{"compound": "SrCeAs₂", "space_group": "P6₃/mmc, hexagonal", "method": "HSE", "computed direct gap Eg^dir [eV]": 1.27, "computed band gap with SOC [eV]": 1.07}
{"compound": "Rb₃PbMg₂Cl₉", "space_group": "P3̄m1, trigonal", "method": "r2SCAN+rVV10", "computed direct gap Eg^dir [eV]": 4.85, "computed band gap with SOC [eV]": 3.79}
{"compound": "Ba₂FeTiO₆", "space_group": "Fm3̄m, cubic", "method": "HSE", "computed direct gap Eg^dir [eV]": 1.81}
{"compound": "NiRhVS4", "space_group": "Imma", "method": "HSE", "computed direct gap Eg^dir [eV]": 0.67}